{"compound": "chalcopyrite ZnGeSb2", "space_group": "#122", "method": "PET-OMAD-S+D3(BJ) (machine-learned potential)", "enthalpy of formation [eV/atom]": 0.09}
{"compound": "CaNi4S8", "space_group": "#166", "method": "HSE", "enthalpy of formation [eV/atom]": -0.51}
{"compound": "Ti2VGe6", "space_group": "#21", "method": "r2SCAN-L", "enthalpy of formation [eV/atom]": -0.24}
{"compound": "InB4PSbAs3", "space_group": "#1", "method": "r²SCAN", "enthalpy of formation [eV/atom]": 0.08}
{"compound": "ZrPd2Cu", "space_group": "I4/mmm", "method": "MACE-MPA-0 (machine-learned potential)", "enthalpy of formation [eV/atom]": -0.61}
{"compound": "NaCd2GaSe4", "space_group": "#31", "method": "LAK", "remark": "doubtful: it includes the strain energy of another functional's geometry", "enthalpy of formation [eV/atom]": -0.92}
{"compound": "Li12Sb3As", "space_group": "#221", "method": "PET-OMat-S+D3(BJ) (machine-learned potential)", "enthalpy of formation [eV/atom]": -0.72}
{"compound": "WNi3Pt", "space_group": "Cm", "method": "r²SCAN", "enthalpy of formation [eV/atom]": -0.15}